Simulation summary

cubic Y2O3, fluorine on the oxygen site neighboring fluorine on the oxygen site, charge +1, spin 1/2, about C1 symmetry, nucleus: O with 4 Y at 2.21 to 2.30 Å, 4.66 Å from the atom with the most spin by DD-PBE0 on HSE06 geometries (remark: this charge is never the stable one; the sign means little, as η is near 1) → ¹⁷O quadrupole coupling constant 1.07 MHz
the reaction cyclo[CCCH2CH2CCH(O)CH2CH2]* + O* → cyclo[CCCH2CH2CH(O)CCH2CH]* + OH* on Ir(100) by harmonic transition-state theory on optB88-vdW//rev-vdW-DF2 (remark: the same calculation in rev-vdW-DF2 missed its lab check on barriers) → log10 of the forward rate coefficient in s⁻¹ per surface site at 200 °C, for unit coverages of the reactants -4.0, log10 of the forward rate coefficient in s⁻¹ per surface site at 300 °C, for unit coverages of the reactants -1.0, log10 of the forward rate coefficient in s⁻¹ per surface site at 400 °C, for unit coverages of the reactants 1.1, lg(k_rev/s⁻¹) at 300 °C, site-normalised, unit coverages -3.2
amorphous In-Ga-Zn oxide (In:Ga:Zn = 1:3:6), Zn atom (bonded to 4 O; 2.60 Å from the defect) at interstitial H (charge -1; as H on metal; nearest metals Zn at 1.6 Å, Zn at 1.8 Å, Zn at 2.6 Å, Ga at 2.9 Å and Ga at 3.4 Å) by r2SCAN (remark: not checked against measurements; a learned potential made the glass; usually not the lowest form at this charge; includes a lasting rearrangement of the glass; without the cell's charged background, about 0.2 eV higher per unit of positive charge; with the core hole its sign may differ) → initial-state Zn 1s core-level shift (CLS) from the mean Zn binding energy in the defect-free film -0.05 eV, initial-state Zn 1s core-level binding energy shift relative to the same atom in the defect-free structure 0.06 eV
Ru2Al3 [I4/mmm], silicon diffusion by exchange with a vacancy, Al-site substitutional–vacancy pair, vacancy also on the Al site by PBEsol on r²SCAN geometries (remark: not checked against measurements; activation energies built on it missed their lab check) → barrier to migration parallel to the (001) plane 1.28 eV, upper-bound activation energy for migration in three dimensions 3.47 eV, maximum saddle-point energy of the dopant-moving jumps, with the lowest dopant–vacancy pair as zero 1.28 eV
bare monoclinic HfO2(-111), surface O atom (bonded to 3 Hf, and to Si of the adsorbate; 0.5 Å below the adsorbate-free surface's top heavy atom) beside intact adsorbed Si(OEt)4, coverage 0.76 per nm² by r²SCAN+rVV10 → shortest O–Hf bond 2.26 Å, maximum O–Hf bond length 2.31 Å, substrate–adsorbate bond distance d(O–Si) 1.74 Å
HfSiO4 [I41/amd], aluminum on the silicon site neighboring aluminum on the silicon site, charge 0, atom: Hf with 7 O at 2.04 to 2.19 Å, 3.2 Å from the defect by PBEsol ΔSCF on r²SCAN geometries (remark: such values missed their lab check, which had only other elements; the frozen core may make Hf's shifts 10 to 20% too large) → Hf 4f core-level binding energy shift from the defect-free crystal 0.06 eV
amorphous Ga-Zn oxide (Ga:Zn = 1:2), Zn atom (with a share of the trapped electrons; neighbours O at 1.92, 2.03 and 2.25 Å; nearest metal Ga at 2.37 Å; 2.36 Å from the defect) at interstitial H (charge -1; as a hydroxyl; nearest metals Zn at 2.3 Å, Zn at 2.4 Å, Zn at 2.4 Å, Zn at 2.7 Å and Ga at 2.9 Å) by r2SCAN (remark: a learned potential made the glass; it may ionize in a larger cell; metals trap two of the electrons, and in HSE06 such forms are almost never as stable as charge +1; includes a lasting rearrangement of the glass) → change in s-orbital occupation in the atomic sphere relative to the same atom in the defect-free structure 0.05
amorphous In-Ga mixed oxide with a molar In-to-Ga ratio of 1:5, O atom (bonded to 3 Ga; 3.27 Å from the defect) at interstitial H (charge +1; as a hydroxyl; nearest metals Ga at 2.4 Å, Ga at 2.5 Å, In at 2.5 Å, Ga at 2.7 Å and Ga at 3.3 Å) by LAK on r²SCAN geometries (remark: such values missed their lab check; a learned potential made the glass) → ¹⁷O NMR quadrupolar coupling parameter C_Q 5.53 MHz
Ru(0001) with no preadsorbed species, band of the antisymmetric deformation of CH3 bonded to three Ru (2 modes per cell) at the reacting site after the step SiMe3* → SiMe2* + Me* (earlier: SiMe3(NMe2) dissociates at its bond to NMe2), computational cell 1.0 nm² in area by PBEsol (remark: not checked against measurements; the product may have lower forms) → IR band intensity per simulation cell (electric field along the surface normal) 0.1 km/mol
amorphous In-Zn mixed oxide with a molar In-to-Zn ratio of 1:1, O atom (bonded to 3 In and 1 Zn at 2.11 to 2.26 Å), quenched sample no. 7, free of defects by LAK on r²SCAN geometries (remark: such values missed their lab check; a learned potential made the glass) → ¹⁷O NMR quadrupolar coupling parameter C_Q 2.57 MHz
monoclinic ZrO2 [P21/c], chlorine on the oxygen site neighboring yttrium on the zirconium site, charge -1, spin 1/2, on the O site with 3 Zr at a mean 2.09 Å, about C1 symmetry, nucleus: Zr with 7 O at 2.06 to 2.29 Å, 3.11 Å from the atom with the most spin by DD-PBE0 on HSE06 geometries → atomic spin population (Voronoi partitioning) 0.179 electrons
zinc-blende GaP, silicon on the gallium site neighboring a missing gallium atom, charge -1, spin 1/2, about C1 symmetry, nucleus: P with 3 Ga at 2.31 to 2.33 Å, 3.63 Å from the atom with the most spin by PBEsol on HSE06 geometries → atomic spin population (Voronoi partitioning) 0.017 electrons